Relaxed structures from a DFT study of ScCp2Cl adsorbed on Al/Sc-terminated Al3Sc(111) precovered with 5.4 C2H5 per nm²

They can include metastable forms and reference structures, such as a clean host or a free molecule. Learned potentials proposed many of the starting structures, and made any amorphous part.

A slab (Al84C32ClH65Sc29), relaxed in rev-vdW-DF2 with the first 56 atoms held:
211
Lattice="15.3199 0 0 -7.66 13.2674 0 0 0 30" pbc="T T F"
Sc 0 0 6
Al 7.66 0 6
Al 2.736 0.948 6
Al 10.396 0.948 6
Sc 5.471 1.895 6
Al 13.131 1.895 6
Al 0.547 2.843 6
Al 8.207 2.843 6
Al 3.283 3.791 6
Sc 10.943 3.791 6
Al -1.641 4.738 6
Al 6.019 4.738 6
Sc 1.094 5.686 6
Al 8.754 5.686 6
Al -3.83 6.634 6
Al 3.83 6.634 6
Al -1.094 7.581 6
Sc 6.566 7.581 6
Al 1.641 8.529 6
Al 9.301 8.529 6
Sc -3.283 9.477 6
Al 4.377 9.477 6
Al -0.547 10.424 6
Al 7.113 10.424 6
Al -5.471 11.372 6
Sc 2.189 11.372 6
Al -2.736 12.32 6
Al 4.924 12.32 6
Al 6.019 0.316 8.364
Al 13.678 0.316 8.364
Al 1.094 1.264 8.364
Sc 8.754 1.264 8.364
Al 3.83 2.211 8.364
Al 11.49 2.211 8.364
Sc -1.094 3.159 8.364
Al 6.566 3.159 8.364
Al 1.641 4.107 8.364
Al 9.301 4.107 8.364
Sc 4.377 5.054 8.364
Al 12.037 5.054 8.364
Al -0.547 6.002 8.364
Al 7.113 6.002 8.364
Al 2.189 6.95 8.364
Sc 9.848 6.95 8.364
Al -2.736 7.897 8.364
Al 4.924 7.897 8.364
Sc 0 8.845 8.364
Al 7.66 8.845 8.364
Al -4.924 9.793 8.364
Al 2.736 9.793 8.364
Al -2.189 10.74 8.364
Sc 5.471 10.74 8.364
Al 0.547 11.688 8.364
Al 8.207 11.688 8.364
Sc -4.377 12.636 8.364
Al 3.283 12.636 8.364
Al -0.516 1.551 10.739
Al 9.869 2.493 10.73
Al 4.956 3.461 10.706
Sc 7.693 4.371 10.684
Al 10.389 5.321 10.732
Al 2.719 5.356 10.679
Sc -2.236 6.342 10.685
Al 0.557 7.246 10.748
Al -1.658 9.146 10.704
Al 5.989 9.155 10.715
Sc -1.082 11.944 10.702
Al 6.558 12.027 10.703
Al 1.639 12.929 10.702
Al 4.379 0.601 10.836
Al 7.117 1.559 10.759
Sc 2.192 2.531 10.83
Al 12.633 3.467 10.801
Al -0.024 4.409 10.822
Al 5.477 6.295 10.77
Al 8.215 7.253 10.804
Al -4.426 8.195 10.803
Sc 3.279 8.173 10.765
Al 1.059 10.06 10.79
Sc 8.731 10.129 10.814
Al -3.817 11.012 10.764
Al 3.819 11.035 10.755
Al -5.968 12.944 10.801
Sc 12.052 0.624 10.863
Al 3.411 3.983 12.947
Al -1.033 7.636 12.948
Al 6.869 10.54 12.946
Al 7.579 0.079 12.973
Al 10.196 0.928 13.031
Al 6.076 4.778 12.964
Al 8.814 5.648 13.043
Al 4.31 9.591 13.05
Al -1.641 4.86 13.071
Sc 2.077 11.38 13.112
Al -2.723 12.237 13.113
Sc 0.062 0.01 13.165
Sc 5.468 1.955 13.205
Sc 11.004 3.748 13.157
Sc 1.145 5.716 13.159
Al 3.957 6.607 13.244
Al 11.444 6.646 13.207
Sc 6.57 7.649 13.165
Al 1.643 8.443 13.177
Sc -3.315 9.406 13.189
Al 2.846 1.006 13.264
Al 13.196 2.01 13.289
Al 9.195 8.543 13.267
Al -0.544 10.391 13.289
Al -5.45 11.46 13.264
Al 8.23 2.848 13.364
Al 0.532 2.905 13.391
Al 4.873 12.36 13.618
H 1.226 11.99 14.999
C 3.79 1.567 15.121
C 11.992 2.458 15.085
C 1.54 7.542 15.123
C -3.405 7.565 15.094
C 8.116 8.367 15.137
C 0.663 11.019 15.059
C -6.534 11.939 15.109
H 14.811 0.24 15.221
H 4.309 2.55 15.207
C 0.948 3.881 15.211
H 10.463 4.12 15.225
H 1.188 4.968 15.23
C 4.75 6.952 15.162
H 7.09 8.801 15.19
H 11.369 1.582 15.319
C 7.357 2.748 15.259
H 2.11 6.611 15.313
H 5.782 7.352 15.257
H -2.46 9.552 15.291
H 1.403 10.248 15.35
H 6.269 2.548 15.365
H -2.496 7.017 15.394
H -4.262 9.573 15.396
H 8.227 11.027 15.355
H 2.79 1.837 15.502
H 2.244 8.305 15.502
H 12.954 2.277 15.601
H 1.889 3.441 15.578
H 7.446 3.797 15.602
H 7.756 6.228 15.599
H 11.062 7.049 15.569
H 4.143 7.77 15.583
C -3.352 8.983 15.65
H 8.715 9.166 15.607
H -5.559 11.84 15.623
C 11.378 3.699 15.737
H 5.292 4.896 15.698
H -0.39 8.382 15.73
C 4.493 12.263 15.658
H 12.098 4.525 15.828
C -7.247 13.127 15.755
H 5.486 0.399 15.869
H 1.076 0.723 15.901
H 8.028 0.762 15.89
H -0.306 6.629 15.871
H 3.413 12.388 15.857
H -1.09 4.156 15.95
C 8.21 7.136 16.034
C 0.281 7.552 15.996
H 4.513 10.1 15.98
H -1.106 11.934 15.966
H -3.724 12.845 16.033
C 4.421 0.565 16.093
C 4.68 5.727 16.085
H 4.973 13.158 16.093
C 8.095 1.81 16.224
H 3.65 5.345 16.179
H 6.087 10.866 16.23
C -0.307 11.226 16.228
H 9.166 2.054 16.287
C -0.144 3.693 16.273
H 9.253 6.891 16.27
C 5.001 11.01 16.371
H -0.342 2.626 16.464
H -0.788 10.286 16.53
H 10.99 3.472 16.744
H -3.296 9.021 16.748
H 7.655 12.85 16.738
H 7.637 7.309 16.981
H 4.357 0.912 17.14
H 5.038 5.957 17.104
H 0.53 7.643 17.069
H 0.216 11.622 17.116
H 7.681 1.858 17.247
H 0.136 4.152 17.238
H 4.811 11.044 17.458
H 8.641 4.64 17.657
H 5.639 8.251 17.693
H 10.922 6.109 17.78
C 9.059 5.113 18.546
Cl 9.834 9.251 18.451
C 10.26 5.873 18.61
C 6.055 8.227 18.699
H 6.976 10.253 18.891
Sc 8.399 7.449 19.12
C 6.731 9.294 19.338
H 5.518 6.174 19.424
C 5.986 7.138 19.611
C 8.499 5.07 19.845
C 10.436 6.3 19.946
H 7.578 4.565 20.126
H 11.247 6.926 20.309
C 7.081 8.869 20.645
C 9.343 5.816 20.711
C 6.609 7.542 20.818
H 7.626 9.458 21.38
H 6.711 6.938 21.716
H 9.192 5.968 21.777

A slab (Al84C32ClH65Sc29), relaxed in rev-vdW-DF2 with the first 56 atoms held:
211
Lattice="15.3199 0 0 -7.66 13.2674 0 0 0 30" pbc="T T F"
Sc 0 0 6
Al 7.66 0 6
Al 2.736 0.948 6
Al 10.396 0.948 6
Sc 5.471 1.895 6
Al 13.131 1.895 6
Al 0.547 2.843 6
Al 8.207 2.843 6
Al 3.283 3.791 6
Sc 10.943 3.791 6
Al -1.641 4.738 6
Al 6.019 4.738 6
Sc 1.094 5.686 6
Al 8.754 5.686 6
Al -3.83 6.634 6
Al 3.83 6.634 6
Al -1.094 7.581 6
Sc 6.566 7.581 6
Al 1.641 8.529 6
Al 9.301 8.529 6
Sc -3.283 9.477 6
Al 4.377 9.477 6
Al -0.547 10.424 6
Al 7.113 10.424 6
Al -5.471 11.372 6
Sc 2.189 11.372 6
Al -2.736 12.32 6
Al 4.924 12.32 6
Al 6.019 0.316 8.364
Al 13.678 0.316 8.364
Al 1.094 1.264 8.364
Sc 8.754 1.264 8.364
Al 3.83 2.211 8.364
Al 11.49 2.211 8.364
Sc -1.094 3.159 8.364
Al 6.566 3.159 8.364
Al 1.641 4.107 8.364
Al 9.301 4.107 8.364
Sc 4.377 5.054 8.364
Al 12.037 5.054 8.364
Al -0.547 6.002 8.364
Al 7.113 6.002 8.364
Al 2.189 6.95 8.364
Sc 9.848 6.95 8.364
Al -2.736 7.897 8.364
Al 4.924 7.897 8.364
Sc 0 8.845 8.364
Al 7.66 8.845 8.364
Al -4.924 9.793 8.364
Al 2.736 9.793 8.364
Al -2.189 10.74 8.364
Sc 5.471 10.74 8.364
Al 0.547 11.688 8.364
Al 8.207 11.688 8.364
Sc -4.377 12.636 8.364
Al 3.283 12.636 8.364
Al -0.515 1.552 10.741
Al 9.869 2.494 10.727
Al 4.957 3.463 10.704
Sc 7.694 4.372 10.686
Al 10.387 5.322 10.729
Al 2.721 5.357 10.678
Sc -2.237 6.347 10.683
Al 0.563 7.244 10.746
Al -1.653 9.145 10.704
Al 5.995 9.161 10.726
Sc -1.08 11.941 10.7
Al 6.558 12.023 10.711
Al 1.638 12.928 10.698
Al 4.384 0.601 10.826
Al 7.117 1.558 10.757
Sc 2.192 2.532 10.831
Al 12.633 3.473 10.801
Al -0.025 4.415 10.821
Al 5.479 6.294 10.777
Al 8.215 7.255 10.81
Al -4.428 8.197 10.795
Sc 3.285 8.173 10.763
Al 1.062 10.057 10.789
Sc 8.734 10.13 10.816
Al -3.818 11.013 10.76
Al 3.82 11.036 10.752
Al -5.968 12.94 10.813
Sc 12.053 0.627 10.863
Al 3.414 3.984 12.945
Al 7.58 0.071 12.968
Al 10.191 0.928 13.027
Al 6.078 4.776 12.971
Al -1.022 7.635 12.951
Al 4.321 9.594 13.042
Al 6.889 10.538 12.965
Al -1.647 4.875 13.071
Al 8.808 5.654 13.054
Sc 2.074 11.379 13.102
Al -2.726 12.224 13.097
Sc 0.064 0.025 13.193
Al 2.861 1.006 13.238
Sc 5.471 1.952 13.196
Sc 10.998 3.756 13.152
Sc 1.149 5.718 13.163
Al 3.962 6.607 13.25
Al 11.43 6.657 13.195
Sc 6.576 7.645 13.181
Al 1.657 8.444 13.177
Sc -3.305 9.393 13.158
Al 13.187 2.023 13.287
Al 8.227 2.848 13.35
Al 9.207 8.548 13.287
Al -0.552 10.38 13.301
Al -5.447 11.427 13.289
Al 0.518 2.928 13.367
Al 4.852 12.362 13.582
H 1.243 11.949 15.019
C 3.803 1.58 15.113
C 11.981 2.469 15.083
C 1.56 7.549 15.124
C -3.343 7.61 15.075
C 8.145 8.36 15.148
C 0.658 10.991 15.064
H 4.234 2.603 15.204
C 0.942 3.878 15.196
H 10.445 4.131 15.207
H 1.299 4.934 15.222
C 4.768 6.958 15.161
H 7.102 8.75 15.211
C -6.37 12.02 15.153
H 0.61 0.854 15.27
H 11.366 1.586 15.312
C 7.382 2.74 15.258
H 2.123 6.614 15.314
H -2.372 7.151 15.316
H 5.806 7.339 15.261
H -2.943 9.836 15.251
H 6.935 12.898 15.305
H 6.288 2.578 15.369
H 1.371 10.204 15.372
H 2.798 1.725 15.549
H 11.218 6.954 15.54
H 2.274 8.306 15.498
H 8.583 11.052 15.526
H 12.944 2.298 15.6
H 1.826 3.346 15.586
H 7.514 3.779 15.616
H 4.176 7.788 15.58
H 8.7 9.216 15.571
H -5.394 12.205 15.634
C 4.477 12.241 15.627
C -7.336 13.1 15.627
H 5.609 0.464 15.698
C 11.352 3.704 15.731
H 5.309 4.915 15.735
H 7.775 6.271 15.745
H -0.372 8.391 15.727
H 8.005 0.723 15.84
H 12.069 4.529 15.844
C -3.458 8.972 15.764
H 3.39 12.311 15.815
H -1.094 4.293 15.877
H -0.275 6.639 15.899
H -4.5 9.272 15.935
H -1.091 11.966 15.935
C 4.565 0.62 16.013
C 0.306 7.569 16.003
H 4.583 10.081 15.961
C 4.686 5.747 16.103
C 8.307 7.169 16.102
H -3.564 12.895 16.066
H 4.902 13.159 16.072
C 8.114 1.763 16.187
H 9.194 1.971 16.217
C -0.185 3.781 16.232
H 3.658 5.359 16.191
H 9.363 6.878 16.207
H 6.128 10.906 16.194
C -0.335 11.216 16.209
C 5.039 11.011 16.342
H -0.442 2.732 16.444
H -0.87 10.29 16.465
H 10.941 3.468 16.727
H -2.951 8.962 16.744
H -7.377 13.204 16.722
H 4.644 1.036 17.051
H 5.035 5.999 17.121
H 7.923 7.401 17.112
H 0.559 7.679 17.074
H 0.177 11.565 17.125
H 7.739 1.809 17.224
H 0.106 4.233 17.196
H 4.858 11.046 17.431
H 5.757 3.086 17.691
H -4.997 11.668 17.957
H -2.29 11.704 18.035
Cl 1.801 1.601 18.327
C 5.42 2.906 18.711
H 3.522 4.078 18.81
C -4.38 11.882 18.828
C -2.959 11.916 18.866
Sc 3.923 0.98 19.242
C 4.259 3.453 19.306
H 7.009 1.556 19.539
C 6.081 2.106 19.684
C -4.859 12.22 20.115
C -2.563 12.272 20.178
H -5.905 12.311 20.399
H -1.54 12.387 20.527
C 4.194 2.99 20.646
C 5.328 2.17 20.884
C -3.738 12.475 20.95
H 3.409 3.222 21.363
H 5.573 1.672 21.818
H -3.774 12.754 22.001

A slab (Al84C32ClH65Sc29), relaxed in rev-vdW-DF2 with the first 56 atoms held:
211
Lattice="15.3199 0 0 -7.66 13.2674 0 0 0 30" pbc="T T F"
Sc 0 0 6
Al 7.66 0 6
Al 2.736 0.948 6
Al 10.396 0.948 6
Sc 5.471 1.895 6
Al 13.131 1.895 6
Al 0.547 2.843 6
Al 8.207 2.843 6
Al 3.283 3.791 6
Sc 10.943 3.791 6
Al -1.641 4.738 6
Al 6.019 4.738 6
Sc 1.094 5.686 6
Al 8.754 5.686 6
Al -3.83 6.634 6
Al 3.83 6.634 6
Al -1.094 7.581 6
Sc 6.566 7.581 6
Al 1.641 8.529 6
Al 9.301 8.529 6
Sc -3.283 9.477 6
Al 4.377 9.477 6
Al -0.547 10.424 6
Al 7.113 10.424 6
Al -5.471 11.372 6
Sc 2.189 11.372 6
Al -2.736 12.32 6
Al 4.924 12.32 6
Al 6.019 0.316 8.364
Al 13.678 0.316 8.364
Al 1.094 1.264 8.364
Sc 8.754 1.264 8.364
Al 3.83 2.211 8.364
Al 11.49 2.211 8.364
Sc -1.094 3.159 8.364
Al 6.566 3.159 8.364
Al 1.641 4.107 8.364
Al 9.301 4.107 8.364
Sc 4.377 5.054 8.364
Al 12.037 5.054 8.364
Al -0.547 6.002 8.364
Al 7.113 6.002 8.364
Al 2.189 6.95 8.364
Sc 9.848 6.95 8.364
Al -2.736 7.897 8.364
Al 4.924 7.897 8.364
Sc 0 8.845 8.364
Al 7.66 8.845 8.364
Al -4.924 9.793 8.364
Al 2.736 9.793 8.364
Al -2.189 10.74 8.364
Sc 5.471 10.74 8.364
Al 0.547 11.688 8.364
Al 8.207 11.688 8.364
Sc -4.377 12.636 8.364
Al 3.283 12.636 8.364
Al -0.518 1.553 10.737
Al 9.865 2.504 10.717
Al 4.956 3.454 10.706
Sc 7.689 4.369 10.68
Al 10.387 5.324 10.729
Al 2.72 5.352 10.68
Sc -2.233 6.346 10.685
Sc 3.282 8.163 10.747
Al -1.655 9.146 10.705
Al 5.993 9.147 10.704
Sc -1.085 11.941 10.707
Al 6.551 12.023 10.713
Al 1.638 12.914 10.707
Al 4.379 0.599 10.836
Sc 12.042 0.637 10.841
Al 7.123 1.554 10.765
Sc 2.191 2.529 10.83
Al 12.634 3.476 10.799
Al -0.021 4.412 10.822
Al 5.475 6.281 10.767
Al 8.213 7.249 10.795
Al 0.561 7.251 10.751
Al -4.427 8.195 10.801
Al 1.078 10.071 10.821
Sc 8.73 10.128 10.82
Al -3.82 11.013 10.76
Al 3.832 11.044 10.789
Al -5.973 12.943 10.801
Al 3.412 3.977 12.947
Al 7.591 0.065 12.979
Al 10.189 0.964 12.995
Al 6.077 4.772 12.973
Al 8.796 5.647 13.04
Al -1.028 7.641 12.95
Al 4.336 9.534 13.019
Al 6.878 10.51 12.965
Sc 11.002 3.756 13.148
Al -1.637 4.868 13.07
Sc 6.57 7.634 13.146
Al -2.731 12.237 13.108
Sc 0.052 0.01 13.166
Sc 5.472 1.948 13.21
Sc 1.15 5.725 13.159
Al 3.96 6.599 13.237
Al 11.445 6.649 13.197
Al 1.661 8.463 13.188
Sc -3.318 9.407 13.177
Sc 2.141 11.405 13.185
Al 2.842 1.005 13.266
Al 13.191 2.013 13.289
Al 9.203 8.543 13.267
Al -0.545 10.382 13.319
Al -5.454 11.464 13.265
Al 0.529 2.91 13.389
Al 8.226 2.854 13.354
Al 4.909 12.374 13.44
H 1.055 11.946 15.044
C 3.779 1.57 15.123
C 12 2.482 15.086
C 1.557 7.54 15.125
C -3.404 7.571 15.083
C 0.511 10.97 15.113
C -6.564 11.944 15.117
H 14.78 0.235 15.226
H 4.295 2.555 15.209
C 7.34 2.733 15.243
C 0.95 3.884 15.208
H 10.495 4.166 15.219
H 1.188 4.971 15.227
C 4.771 6.948 15.151
H 5.831 7.279 15.233
C 8.235 8.338 15.166
H 7.159 8.627 15.207
H 11.351 1.622 15.31
H 2.124 6.606 15.306
H -2.568 9.617 15.277
C 4.11 12.085 15.344
H 6.252 2.534 15.354
H -2.468 7.063 15.371
H 1.257 10.215 15.426
H 8.183 11.037 15.354
H 3.017 11.923 15.443
H 2.777 1.837 15.501
H 2.266 8.297 15.51
H -4.359 9.521 15.456
H 12.953 2.28 15.609
H 1.892 3.445 15.574
H 7.428 3.781 15.587
H 8.77 6.221 15.552
H 11.101 7.009 15.571
H 4.209 7.801 15.564
H 8.702 9.236 15.603
H -5.588 11.835 15.63
C 11.4 3.73 15.738
H -0.376 8.375 15.736
C -3.41 8.983 15.658
H 12.127 4.548 15.842
H 5.295 4.915 15.784
H 4.654 10.017 15.811
C -7.27 13.138 15.758
H 4.253 13.082 15.797
H 5.476 0.41 15.877
H 1.053 0.737 15.884
H 7.979 0.742 15.888
H -0.287 6.623 15.876
H -1.084 4.163 15.955
C 0.299 7.547 15.999
H -1.291 11.853 15.998
H -3.729 12.849 16.033
C 4.411 0.571 16.096
H 3.62 5.357 16.149
C 4.649 5.749 16.105
C 8.5 7.147 16.093
C 8.078 1.792 16.206
H 9.156 2.011 16.241
C 4.824 11.036 16.201
H 5.916 11.186 16.209
C -0.139 3.696 16.274
C -0.468 11.182 16.279
H -0.341 2.63 16.462
H -0.914 10.234 16.607
H 10.999 3.498 16.739
H 7.593 6.873 16.673
H 9.354 7.363 16.769
H -3.286 8.992 16.753
H 7.643 12.878 16.751
H 4.343 0.917 17.144
H 4.939 6.023 17.135
H 0.547 7.639 17.073
H 7.689 1.868 17.236
H 0.145 4.151 17.239
H 4.479 11.05 17.25
H 0.041 11.622 17.155
H 8.914 4.541 17.256
H 5.997 8.497 17.332
H 8.069 10.126 17.936
C 8.711 4.782 18.297
C 6.464 8.604 18.309
H 6.472 4.731 18.376
C 7.538 9.478 18.63
C 7.421 4.891 18.885
Cl 10.637 8.089 18.946
Sc 8.408 7.169 18.968
H 10.753 5.08 19.152
C 9.677 5.043 19.294
C 6.09 7.915 19.486
H 5.298 7.174 19.568
C 7.817 9.336 20.01
C 7.596 5.209 20.254
C 8.988 5.323 20.504
C 6.934 8.36 20.54
H 8.607 9.848 20.554
H 6.803 5.352 20.983
H 9.45 5.58 21.455
H 6.897 8.027 21.574
